Relaxed structures from a DFT study of Ir(C2H4)2Cp adsorbed on Ir(111) precovered with 1.9 (Cp) per nm²

They can include metastable forms and reference structures, such as a clean host or a free molecule. Learned potentials proposed many of the starting structures, and made any amorphous part.

A slab (C24H28Ir151), relaxed in rev-vdW-DF2 with the first 100 atoms held:
203
Lattice="13.643 0 0 -6.8215 11.8152 0 0 0 32.5" pbc="T T F"
Ir 1.364 0.788 6
Ir 4.093 0.788 6
Ir 6.821 0.788 6
Ir 9.55 0.788 6
Ir 12.279 0.788 6
Ir 0 3.151 6
Ir 2.729 3.151 6
Ir 5.457 3.151 6
Ir 8.186 3.151 6
Ir 10.914 3.151 6
Ir -1.364 5.514 6
Ir 1.364 5.514 6
Ir 4.093 5.514 6
Ir 6.822 5.514 6
Ir 9.55 5.514 6
Ir -2.729 7.877 6
Ir 0 7.877 6
Ir 2.729 7.877 6
Ir 5.457 7.877 6
Ir 8.186 7.877 6
Ir -4.093 10.24 6
Ir -1.364 10.24 6
Ir 1.364 10.24 6
Ir 4.093 10.24 6
Ir 6.822 10.24 6
Ir 0 0 8.228
Ir 2.729 0 8.228
Ir 5.457 0 8.228
Ir 8.186 0 8.228
Ir 10.914 0 8.228
Ir -1.364 2.363 8.228
Ir 1.364 2.363 8.228
Ir 4.093 2.363 8.228
Ir 6.822 2.363 8.228
Ir 9.55 2.363 8.228
Ir -2.729 4.726 8.228
Ir 0 4.726 8.228
Ir 2.729 4.726 8.228
Ir 5.457 4.726 8.228
Ir 8.186 4.726 8.228
Ir -4.093 7.089 8.228
Ir -1.364 7.089 8.228
Ir 1.364 7.089 8.228
Ir 4.093 7.089 8.228
Ir 6.821 7.089 8.228
Ir -5.457 9.452 8.228
Ir -2.729 9.452 8.228
Ir 0 9.452 8.228
Ir 2.729 9.452 8.228
Ir 5.457 9.452 8.228
Ir 0 1.575 10.456
Ir 2.729 1.575 10.456
Ir 5.457 1.575 10.456
Ir 8.186 1.575 10.456
Ir 10.914 1.575 10.456
Ir -1.364 3.938 10.456
Ir 1.364 3.938 10.456
Ir 4.093 3.938 10.456
Ir 6.822 3.938 10.456
Ir 9.55 3.938 10.456
Ir -2.729 6.301 10.456
Ir 0 6.301 10.456
Ir 2.729 6.301 10.456
Ir 5.457 6.301 10.456
Ir 8.186 6.301 10.456
Ir -4.093 8.665 10.456
Ir -1.364 8.665 10.456
Ir 1.364 8.665 10.456
Ir 4.093 8.665 10.456
Ir 6.821 8.665 10.456
Ir -5.457 11.027 10.456
Ir -2.729 11.027 10.456
Ir 0 11.027 10.456
Ir 2.729 11.027 10.456
Ir 5.457 11.027 10.456
Ir 1.364 0.788 12.684
Ir 4.093 0.788 12.684
Ir 6.821 0.788 12.684
Ir 9.55 0.788 12.684
Ir 12.279 0.788 12.684
Ir 0 3.151 12.684
Ir 2.729 3.151 12.684
Ir 5.457 3.151 12.684
Ir 8.186 3.151 12.684
Ir 10.914 3.151 12.684
Ir -1.364 5.514 12.684
Ir 1.364 5.514 12.684
Ir 4.093 5.514 12.684
Ir 6.822 5.514 12.684
Ir 9.55 5.514 12.684
Ir -2.729 7.877 12.684
Ir 0 7.877 12.684
Ir 2.729 7.877 12.684
Ir 5.457 7.877 12.684
Ir 8.186 7.877 12.684
Ir -4.093 10.24 12.684
Ir -1.364 10.24 12.684
Ir 1.364 10.24 12.684
Ir 4.093 10.24 12.684
Ir 6.822 10.24 12.684
Ir 2.732 0.002 14.912
Ir 8.182 0.001 14.89
Ir 10.915 0 14.891
Ir -1.361 2.367 14.891
Ir 1.382 2.363 14.922
Ir 4.084 2.355 14.908
Ir 6.813 2.379 14.919
Ir 9.548 2.375 14.897
Ir 0 4.743 14.91
Ir 2.728 4.738 14.908
Ir 5.469 4.72 14.907
Ir 8.182 4.729 14.913
Ir 10.91 4.728 14.899
Ir -1.355 7.076 14.92
Ir 1.365 7.085 14.913
Ir 4.083 7.074 14.917
Ir 6.838 7.081 14.908
Ir 9.536 7.088 14.919
Ir 0.001 9.444 14.897
Ir 2.722 9.443 14.895
Ir 5.46 9.449 14.892
Ir -5.448 9.455 14.898
Ir -2.722 9.467 14.918
Ir -6.81 11.812 14.899
Ir -1.38 11.807 14.909
Ir 5.444 6.317 17.048
Ir 4.125 8.688 17.05
Ir 8.188 1.538 17.05
Ir -0.039 1.59 17.055
Ir 5.474 1.579 17.055
Ir 10.922 1.569 17.075
Ir -1.38 3.921 17.072
Ir 1.359 3.921 17.052
Ir 4.092 3.939 17.059
Ir -2.716 6.305 17.058
Ir -4.094 8.654 17.06
Ir -1.373 8.675 17.056
Ir 1.371 8.701 17.147
Ir 6.813 8.683 17.067
Ir -5.488 11.014 17.144
Ir 0.019 11.024 17.065
Ir 2.732 11.04 17.073
Ir 5.445 11.027 17.076
Ir 9.575 3.92 17.151
Ir 2.714 1.6 17.273
Ir 6.807 3.916 17.276
Ir -0.027 6.299 17.28
Ir 2.757 6.301 17.27
Ir 8.191 6.329 17.275
Ir -2.713 11.007 17.281
C 9.066 4.227 19.197
C 1.382 8.121 19.198
C -4.99 11.302 19.197
C 2.026 0.967 19.275
C 3.431 1.271 19.318
C 7.689 3.648 19.28
C 6.72 4.71 19.317
C 8.865 5.707 19.275
C 0.634 5.843 19.319
C 2.125 5.843 19.315
C 7.458 6.005 19.315
C 0.196 7.213 19.28
C 2.566 7.211 19.269
C -3.61 10.732 19.28
C -2.644 11.796 19.322
H 1.248 1.622 19.672
H 7.518 2.649 19.687
H 9.636 6.366 19.678
H -0.758 7.555 19.683
H 3.523 7.559 19.66
H -3.429 9.733 19.68
H 4.856 10.37 19.664
H 3.852 2.173 19.764
H 9.839 3.787 19.839
H 5.728 4.621 19.763
H 0.062 5.026 19.761
H 2.695 5.026 19.759
H 7.033 6.91 19.752
H 1.401 9.007 19.844
H -5.77 10.857 19.827
H 1.39 11.434 19.785
H -1.65 11.712 19.764
H 10.314 1.306 19.868
C 8.621 0.074 20.686
C 9.734 0.981 20.733
C 4.982 10.163 20.736
H 5.182 9.105 20.951
H 12.641 0.32 21.163
C 5.556 11.162 21.593
H 3.413 8.256 21.927
Ir 3.466 11.023 21.92
C 1.33 11.736 22.034
C 9.891 1.434 22.097
H 6.186 10.869 22.438
H 0.51 11.096 22.353
H 10.638 2.139 22.454
C 3.036 9.052 22.574
H 1.981 8.928 22.838
C 8.912 0.785 22.893
H 4.972 9.377 23.528
C 3.925 9.694 23.503
H 8.782 0.893 23.967
H 3.549 10.025 24.475
